Simulation summary

* ordered GeS0.5Te0.5 (Pm): r²SCAN calculated direct gap Eg,dir 0.243 eV
* In2NAs (Pmn21), +3.6% biaxial strain parallel to (001), zero out-of-plane strain: PW91 (remark: doubtful) energy difference ΔE with respect to the unstrained lattice 26.54 meV per atom